## 2H-BaNiO3 [P63/mmc], +1.5% biaxial strain in the (10-10) plane
MACE-MPA-0 (machine-learned potential) results
strain energy E_s: 4.224 meV per atom
average of the two in-plane principal stresses (tension taken as positive): 3.254 GPa

## ordered Cd0.4Hg0.4Zn0.2Se [R3m, #160], ε_biax = +2.4% in the (10-10) plane
r2SCAN meta-GGA results
strain energy E_s: 7.273 meV per atom
average of the two in-plane principal stresses (tension taken as positive): 1.737 GPa

## In3GaAl2N6 [P3m1, #156], ε_biax = +2.4% in the (0001) plane
rev-vdW-DF2 results
strain energy E_s: 13.41 meV per atom
average of the two in-plane principal stresses (tension taken as positive): 6.374 GPa

## TiNi2 [Cmcm], -1% uniaxial strain along [010]
DFT (PBEsol) results
strain energy E_s: 0.734 meV per atom
uniaxial stress (+ tensile, − compressive): -1.745 GPa

## stannite-type Cu2HgSnSe4, [001]–[110] shear strain: +3%
PET-MAD-S 1.6+D3(BJ) (machine-learned potential) results
strain energy E_s: 1.843 meV per atom
shearing stress: 0.820 GPa

## ordered In0.75Al0.25As [R3m, #160], ε_[11-20] = +1.6%, uniaxial
DFT (PBEsol) results
strain energy E_s: 1.587 meV per atom
uniaxial stress (+ tensile, − compressive): 1.195 GPa

## orthorhombic Sb2Se3 [Pnma], -3% biaxial strain in the (010) plane, other dimensions held
rVV10 results
remark: doubtful
strain energy E_s: 10.69 meV per atom

## chalcopyrite ZnSiN2, ε_biax = -1.2% in the (001) plane
DFT (PBEsol) results
strain energy E_s: 2.700 meV per atom
average of the two in-plane principal stresses (tension taken as positive): -3.487 GPa

## ordered LiIn0.5Ga0.5Se2 [I-4, #82], ε_[001] = +1%, uniaxial
rev-vdW-DF2 results
strain energy E_s: 0.174 meV per atom
uniaxial stress (+ tensile, − compressive): 0.236 GPa

## zinc-blende HgSe [F-43m, #216], ε_[111] = -0.5%, uniaxial
DFT (PBEsol) results
strain energy E_s: 0.128 meV per atom
uniaxial stress (+ tensile, − compressive): -0.281 GPa

## ordered Ba0.5Ca0.5As [P-6m2, #187], ε_[1-100] = -1%, uniaxial
r2SCAN meta-GGA results
strain energy E_s: 0.594 meV per atom
uniaxial stress (+ tensile, − compressive): -0.599 GPa

## AlB5N6 [P3m1], +2.25% biaxial strain in the (0001) plane
GFN1-xTB (tight binding) results
strain energy E_s: 15.46 meV per atom
average of the two in-plane principal stresses (tension taken as positive): 15.55 GPa

## Ga2S2Te [Cc, #9], +3% [100] uniaxial strain, lateral dimensions fixed
r2SCAN meta-GGA results
strain energy E_s: 3.741 meV per atom
uniaxial stress (+ tensile, − compressive): 1.458 GPa

## C40 CrSi2, ε_[11-20] = +1.5%, uniaxial
DFT (PBEsol) results
strain energy E_s: 3.144 meV per atom
uniaxial stress (+ tensile, − compressive): 5.700 GPa

## YZnSn2 [P4/nmm, #129], ε_biax = -0.5% in the (001) plane
MACE-MPA-0 (machine-learned potential) results
strain energy E_s: 0.436 meV per atom
average of the two in-plane principal stresses (tension taken as positive): -0.598 GPa

## Sc6CoNi3Zn2 [I4mm, #107], ε_biax = +0.8% in the (001) plane
MACE-MPA-0 (machine-learned potential) results
strain energy E_s: 1.042 meV per atom
average of the two in-plane principal stresses (tension taken as positive): 1.240 GPa

## KTlPb2Cl6 [R3, #146], ε_biax = +1% in the (10-10) plane
PET-MAD-S 1.6 (machine-learned potential) results
strain energy E_s: 0.415 meV per atom
average of the two in-plane principal stresses (tension taken as positive): 0.196 GPa

## KSr2O6I [R-3, #148], under biaxial strain of +1.5% in the (11-20) plane, other dimensions fixed
SevenNet-l3i5 (machine-learned potential) results
strain energy E_s: 2.528 meV per atom
average of the two in-plane principal stresses (tension taken as positive): 1.619 GPa

## Mg2Hg2SSe3 [P3m1], -2% biaxial strain in the (10-10) plane
r2SCAN meta-GGA results
strain energy E_s: 4.707 meV per atom
average of the two in-plane principal stresses (tension taken as positive): -1.391 GPa

## Rh2In3 [P-3m1, #164], -2.4% [0001] uniaxial strain, lateral dimensions fixed
PET-OMat-S (machine-learned potential) results
strain energy E_s: 7.492 meV per atom
uniaxial stress (+ tensile, − compressive): -5.398 GPa

## KMg4Sb3 [R-3m, #166], ε_biax = +3% in the (0001) plane
WC results
strain energy E_s: 13.12 meV per atom
average of the two in-plane principal stresses (tension taken as positive): 2.173 GPa

## TiRuAl2 [F-43m], -1.2% biaxial strain in the (001) plane
PET-MAD-S 1.6 (machine-learned potential) results
strain energy E_s: 1.538 meV per atom
average of the two in-plane principal stresses (tension taken as positive): -1.424 GPa

## La6MoO12 [R-3, #148], ε_biax = +1.5% in the (10-10) plane
r2SCAN meta-GGA results
strain energy E_s: 4.379 meV per atom
average of the two in-plane principal stresses (tension taken as positive): 2.853 GPa

## 10H-ZnS, ε_biax = -0.75% in the (11-20) plane
r2SCAN meta-GGA results
strain energy E_s: 0.966 meV per atom
average of the two in-plane principal stresses (tension taken as positive): -1.052 GPa